First-principles data

| Formula | Case | Functional | Remark | Isotropic ¹⁴N hyperfine coupling a [MHz] | Axial ¹⁴N hyperfine coupling b (A∥ = a + 2b) [MHz] |
|---|---|---|---|---|---|
| AlN | Li_Al–Ga_Al center, charge 0, spin 1, about Cs symmetry, nucleus: N with 3 Al at 1.83 to 1.86 Å and 1 Li at 1.90 Å, 3.4 Å from the atom with the most spin, mean of 2 alike | r²SCAN on HSE06 geometries | in a test radical the isotropic part was over 25% off the all-electron value | 4.24 | 2.52 |